vacant O site near the interface of orthorhombic-phase Hf₀.₅Zr₀.₅O₂(100) on amorphous SiO₂, 1.8 Å beyond interface 2, inside orthorhombic Hf₀.₅Zr₀.₅O₂ by r2SCAN (remark: one site in one model; the same calculation in HSE06 missed its lab check) → transition level above valence band of orthorhombic Hf0.5Zr0.5O2 (+2/+1) 3.05 eV, transition level above valence band of orthorhombic Hf0.5Zr0.5O2 (+1/0) 3.29 eV, transition level above valence band of orthorhombic Hf0.5Zr0.5O2 (0/-2) 4.13 eV
vacant O site near the interface of orthorhombic-phase Hf₀.₅Zr₀.₅O₂(100) on amorphous Al₂O₃, 0.1 Å into the orthorhombic Hf0.5Zr0.5O2 from interface 2, at a site bonded to 1 Al + 1 Hf + 1 Zr by r2SCAN (remark: one site in one model; a metastable level in HSE06; the same calculation in HSE06 missed its lab check) → transition level above valence band of orthorhombic Hf0.5Zr0.5O2 (+2/+1) 3.77 eV, transition level above valence band of orthorhombic Hf0.5Zr0.5O2 (+1/0) 3.22 eV